DFT results

monoclinic HfO2 [P21/c], C on O's site next to Sc on Hf's site, charge +2, spin 1/2, on the O site with 3 Hf at a mean 2.08 Å, about C1 symmetry, nucleus: O with 1 C at 1.42 Å and 3 Hf at 2.20 to 2.56 Å, 1.42 Å from the atom with the most spin / PBEsol on HSE06 geometries / ¹⁷O Fermi contact term -3.40 MHz / electron–nuclear dipolar coupling constant T for ¹⁷O (A∥ = A_iso + 2T) -13.4 MHz / nuclear quadrupole coupling constant of ¹⁷O -7.22 MHz / spin density integrated over the atom's Voronoi cell 0.089 electrons
alpha-Al2O3 [R-3c], Hf on Al's site next to a vacancy of O, charge -1, spin 1, about C1 symmetry, nucleus: O with 4 Al at 1.82 to 1.97 Å, 3.15 Å from the atom with the most spin / PBEsol on HSE06 geometries (remark: the ground state is unsure) / ¹⁷O Fermi contact term -25.1 MHz / electron–nuclear dipolar coupling constant T for ¹⁷O (A∥ = A_iso + 2T) -3.01 MHz / nuclear quadrupole coupling constant of ¹⁷O 2.02 MHz / spin density integrated over the atom's Voronoi cell 0.053 electrons